Formula; Symmetry; Case; Theory; Result
AuCl₃; #14; +0.75% equibiaxial strain in (001); HSE06+D3(BJ); "theoretical minimum vertical band gap 2.526 eV; median energy of optical transitions 6.033 eV"
Sr₄MgS₅; #139; -; HSE06; theoretical band-gap energy 3.2 eV